Simulation summary

| formula | case | method | result |
|---|---|---|---|
| the transition state of the gas-phase ligand exchange Ti(CH3CH(CH3)O)4 + SiH2Cl2 → Ti(CH3CH(CH3)O)3Cl + SiH2ClOCH(CH3)2 | singlet path | ωB97X-D3(BJ) | Si···O separation in the nascent bond 1.83 Å; forming-bond Si-O Mayer BO 0.69 |
| intermediate in the aqueous cleavage of the Si-O bond of Si(CH2SiH3)(OH)2-OSiH3 (a cluster model of a low-k film or a silane's monolayer) by water (helped by H3PO4) | 3 further explicit waters, etchant at 1 mol/L, associative path; at this point: adduct | B3LYP-D4/C-PCM | interatomic distance r(Si-O) for the bond to the departing group 1.908 Å |